Rb2AlF5 (P4/mmm) | HSE06 | calculated Eg 8.33 eV
ScIn3S6 (I41/amd) | r²SCAN | bulk modulus B 58 GPa